First-principles data

ZnSnSbP in Cc, monoclinic | r²SCAN+rVV10 | B_0: 61 GPa
MgAs2 in P21/c | r²SCAN+rVV10 | B_0: 43 GPa